non-crystalline In-Ga oxide of metal composition In:Ga = 2:1, In atom (bonded to 5 O at 2.03 to 2.13 Å), defect-free, melt-quenched sample 5 / HSE06 on r2SCAN geometries (remark: such values missed their lab check, which had only other elements; a learned potential made the glass) / ¹¹⁵In C_Q: 144 MHz